Computed values

Calculations on Ca₃In₂O₆ (Pmc2₁) with HSE06 with spin-orbit coupling yield a minimum direct gap minus fundamental gap from HSE06 with spin-orbit coupling of 0.00 eV and an Eg(HSE06) − Eg(HSE06+SOC) of 0.00 eV.